r2SCAN+rVV10 gives Ti2Co2SnTe [I-42d] a shear modulus of 82 GPa and a Young's modulus of 210 GPa.
GGA-PBEsol predicts that Hf5ReOs4 [R-3m] has a shear modulus of 120 GPa and a Young's modulus of 309 GPa.
r2SCAN+rVV10 predicts that Zn9Ga4Te11 [Pmm2, No. 25] has a shear modulus of 26 GPa and a Young's modulus of 65 GPa.
r2SCAN+rVV10 gives PbSn3O8 [R-3] a shear modulus of 104 GPa and a Young's modulus of 268 GPa.
r²SCAN predicts that MnIrAl4 [Pmmm, No. 47] has a shear modulus of 97 GPa and a Young's modulus of 235 GPa.
r²SCAN gives Co3Si7 [Im-3m] a shear modulus of 121 GPa and a Young's modulus of 299 GPa.
r2SCAN+rVV10 predicts that Li2MgSe2 [R3m, No. 160] has a shear modulus of 16 GPa and a Young's modulus of 41.7 GPa.
GGA-PBEsol predicts that HfCuSi [Pnma, No. 62] has a shear modulus of 93 GPa and a Young's modulus of 236 GPa.
r²SCAN gives Ti3GaO [Cmcm, No. 63] a shear modulus of 82 GPa and a Young's modulus of 211 GPa.
r²SCAN predicts that Au2SnSb [P63/mmc] has a shear modulus of 17 GPa and a Young's modulus of 49 GPa.
r2SCAN+rVV10 gives Tl2Ni3IrTe6 [P-3m1] a shear modulus of 26 GPa and a Young's modulus of 65 GPa.
r2SCAN+rVV10 gives Pd3Se4 [C2/m, No. 12] a shear modulus of 26 GPa and a Young's modulus of 70 GPa.